Calculated properties

formula  system  method  E_def(surface) [eV]  E(adsorbate in adsorbed geometry) − E(relaxed free adsorbate) [eV]  interaction term of the adsorption energy, with adsorbate and surface in their deformed geometries [eV]  adsorption energy contribution from nonlocal vdW correlation [eV]  adsorption-induced change in zero-point energy [eV]  highest harmonic wavenumber of the adsorbate [cm-1]
OH adsorbed on the clean Cu(111) surface  coverage 1.14 per nm², intact  r2SCAN+rVV10  0.14  0.01  -3.36  -0.13  0.12  3796